{"compound": "Mg2AgAu4Zn", "space_group": "P4/mmm, #123", "method": "DFT (r2SCAN)", "C11 [GPa]": 158, "C12 [GPa]": 61.6, "C13 [GPa]": 107, "C33 [GPa]": 120, "C44 [GPa]": 59.9, "C66 [GPa]": 8.8}
{"compound": "Ti8CrGa2", "space_group": "Immm, #71", "method": "DFT (r2SCAN)", "net magnetic moment μ [Bohr magnetons per atom]": 0.00}
{"compound": "Ti2InGa", "space_group": "P4/mmm", "method": "DFT (r2SCAN)", "formation enthalpy [eV atom⁻¹]": -0.35}
{"compound": "CaZrTi2O7", "space_group": "P-1, #2", "method": "DFT (r2SCAN)", "bulk modulus (K) [GPa]": 172}
{"compound": "Mg8Pt2Au", "space_group": "Immm", "method": "DFT (r2SCAN)", "DOS at EF [per eV per atom]": 0.32}
{"compound": "Y5BiSb4", "space_group": "Immm", "method": "r2SCAN+rVV10", "intraband plasma frequency [eV]": 2.20, "root-mean-square Fermi velocity [×10⁵ m/s]": 6.99, "resistivity–mean free path product (ρλ) [×10⁻¹⁶ Ω m²]": 72.3, "lowest plasma frequency ωp [eV]": 2.18, "highest plasma frequency ωp in any direction [eV]": 2.22, "ρλ product along the best axis [×10⁻¹⁶ Ω m²]": 71.9}
{"compound": "CeWO4Br", "space_group": "Pc, #7", "method": "r2SCAN+U", "net magnetization [T]": 0.10}
{"compound": "Y3InN2", "space_group": "P6_3/mmc, #194", "method": "DFT (r2SCAN)", "width of the hyperbolic frequency range [eV]": 0.58, "average interband dielectric loss factor ε″ over the 800–2500 nm band": 13}
{"compound": "Na3Ca3AlSb4", "space_group": "P6_3mc, #186", "method": "r2SCAN+rVV10", "per-atom electron population of the occupied Al(3p) states": 2.2, "per-atom electron population of the occupied Sb(5s) states": 1.7, "occupied Sb 5s band center relative to the valence band maximum [eV]": -8.85, "per-atom electron population of the occupied Sb(5p) states": 4.6, "occupied Sb 5p band center relative to the valence band maximum [eV]": -1.81}
{"compound": "monoclinic Rb2KYF6", "method": "DFT (r2SCAN)", "per-atom electron population of the occupied F(2p) states": 5.7, "occupied F 2p band center relative to the valence band maximum [eV]": -0.54}
{"compound": "C13H22O2", "space_group": "P2_1, #4", "method": "r2SCAN+rVV10", "per-atom electron population of the occupied C(2p) states": 3.0, "occupied C 2p band center relative to the valence band maximum [eV]": -4.15, "per-atom electron population of the occupied H(1s) states": 0.7, "occupied H 1s band center relative to the valence band maximum [eV]": -4.72, "per-atom electron population of the occupied O(2p) states": 4.8, "occupied O 2p band center relative to the valence band maximum [eV]": -3.44}
{"compound": "Li2AgNp3S8", "space_group": "R3m, #160", "method": "DFT (r2SCAN)", "electron band mass [m_e]": 2.60}